Computed values

crystal  space group  method  lowest optical-branch frequency at the BZ center (negative for an imaginary mode) [cm-1]
Ir2NiCuAl6  Amm2  PET-OMat-S (machine-learned potential)  -68.91